Calculated properties

Calculations on one H2 molecule in a-SiO2 with a low mass density (at one cell's bottleneck, in a ring of 10 Si and 10 O atoms, centred 2.84 Å from the nearest atom of the undisturbed glass, closest contact H to O 2.56 Å) with r2SCAN on r2SCAN+rVV10 geometries (remark: not checked against measurements; the glass is a bond-switching model; the top is approximate, as no saddle converged) yield an activation energy of permeability (peak of the lowest-barrier path across the glass, gas-phase reference) of 0.01 eV and an Ea for diffusion (highest transition state on the easiest route through the glass vs. the most stable site) of 0.02 eV.